Calculated properties

Calculations on In2MnS6Sn2 (C2/m) with MACE-MPA-0 (machine-learned potential) yield a formation energy of -0.47 eV/atom.

Calculations on CrMg3 (I4/mmm) with DFT (r2SCAN) yield a density of states within about 0.2 eV of the Fermi level of 0.438 states/eV per atom and a spin polarisation near the Fermi level of -7.62 %.